First-principles data

Task: estimate the SCAN result for Pb2ZrTiO6 (space group I4mm) (remark: doubtful: it includes the strain energy of another functional's geometry).
Answer: formation enthalpy -2.66 eV per atom

Q: What does LDA give for FeCoPtNi (space group Pmmm) (-1% uniaxial strain along [010]) (remark: doubtful)?
A: The mean Fermi velocity ⟨v_F⟩ is 3.320 10⁵ m/s.